DFT results

formula & symmetry & functional & net magnetic moment μ [Bohr magnetons per atom] \\
\hline
VBi2CrO6 & C2/c, #15 & r2SCAN & 0.50 \\